Q: What does r2SCAN give for Nb<sub>2</sub>SrBa<sub>3</sub>O<sub>9</sub> (P-3m1, no. 164) (under biaxial strain of +1.2% in the (0001) plane) (remark: without LO-TO splitting)?
A: The maximum zone-center phonon frequency (no LO-TO splitting) is 824 cm-1.